Formula; System; Functional; Remark; Energy (enthalpy) relative to AbBcBbA BcCaCcB stacking [meV per unit cell]; d_int (distance between the layers' facing atomic planes) [Å]
parallel bilayer of WSi2N4 in AbBcBbA AbBcBbA stacking; under a vertical pressure of 8 GPa, sites lettered from the bottom, anions in capitals; rev-vdW-DF2; not checked against measurements; 215.18; 2.987